Crystal	Space group	System	Theory	Remark	Result	experiment
O6 Pb1 Si1 Te1	P312	-	DD-PBE0	-	calculated smallest direct gap 4.764 eV	-
ordered Sn0.125Si0.875	P-4m2	-	rSCAN	-	calculated smallest direct gap 0.512 eV	-
Mg2 N3 Ta1	Cmc21	-	r²SCAN	-	calculated smallest direct gap 3.505 eV	-
Al2 As1 Ga1 P2	P3m1	at 1 GPa	GGA-PBEsol	-	calculated smallest direct gap 1.570 eV	-
4H-silicon carbide	-	-2.4% biaxial strain in the (0001) plane	DD-RSH-CAM	-	calculated smallest direct gap 4.562 eV	unstrained SiC (3C, F-43m): smallest direct gap 6.0 eV (298 K)
Al1 As3 Ga3 P1	Amm2	-0.75% biaxial strain in the (001) plane	LAK	doubtful: the cell may not be fully relaxed	calculated smallest direct gap 1.581 eV	-
rhombohedral aluminum carbide	R-3m	+1.8% shear strain between [0001] and [11-20]	HSE	-	calculated smallest direct gap 2.872 eV; energy relative to the unstrained cell 1.345 meV/atom; shear stress 2.090 GPa	-
ordered Sn0.1Ge0.3Si0.6	I-4m2	-	vdW-DF2	-	calculated smallest direct gap 0.437 eV	-